| compound | system | functional | remark | Arrhenius activation energy for reaction from the adsorbed state (250 °C) [eV] | common logarithm of the forward reaction rate coefficient (per second, from the adsorbed state) at 250 °C | base-10 logarithm of the reverse rate coefficient in s⁻¹ at 250 °C | log10 of the reaction probability at 250 °C |
|---|---|---|---|---|---|---|---|
| a-HfO2 with an OH site density of 6.7 sites/nm² | reaction O-H* + HfCp(NMe2)3 → O-Hf(C5H5)(NMe2)2* + HNMe2 (HfCp(NMe2)3 = (cyclopentadienyl)tris(dimethylamido)hafnium) at a full inhibitor layer of (dimethylamino)trimethylsilane (bound by SiMe3(NMe2) + H* → SiC3H9* + C2H7N; 2.5 per nm²), 1.19 nm² surface unit cell, gas-phase pressure of 10 Pa | transition-state theory on optB88-vdW//r²SCAN+rVV10 | not checked against measurements; a surface atom is drawn up, over an unknown barrier; an unconfirmed saddle; one patch of a glass that a learned potential made; with estimated vibrations | 1.99 | -11.1 | 6.1 | -20.3 |